Calculated properties

single N atom inserted into amorphous Ru70Ta30, in one cell, at the highest saddle of the easiest endless path, with nearby atoms Ru 1.99, Ru 2.07, Ru 2.07, Ta 2.09, Ta 2.09, Ta 2.66 Å away, without zero-point energy / RPBE on rescaled r²SCAN geometries (remark: not checked against measurements; for H in metallic glasses such barriers are mostly above the measured ones; a learned potential made the glass) / energy barrier to permeation per permeating atom measured from gas-phase N2: 0.68 eV / energy barrier to diffusion E_diff: 1.62 eV
single H atom inserted into amorphous Ti47N33O20, in one cell, at the highest saddle of the easiest endless path, with nearby atoms Ti 1.92, Ti 2.11, O 2.17, Ti 2.27, Ti 2.45 Å away, without zero-point energy / r²SCAN (remark: not checked against measurements; for H in metallic glasses such barriers are mostly above the measured ones; a learned potential made the glass) / energy barrier to permeation per permeating atom measured from gas-phase H2: 1.17 eV / energy barrier to diffusion E_diff: 1.69 eV